crystal; case; functional; remark; vacuum work function [eV]
HfTiSe2Te2; two-dimensional crystal, lattice parameters set to HfZrSe2Te2 values; GGA-PBE; -; 4.95
NbSSe; two-dimensional crystal, lattice parameters set to MoSSe values; GGA-PBEsol; doubtful; 5.71
CuAlPBr; two-dimensional crystal, isotropic in-plane strain of -1%; GGA-PBE; doubtful; 4.39
MnOBr; two-dimensional crystal; LDA; -; 5.82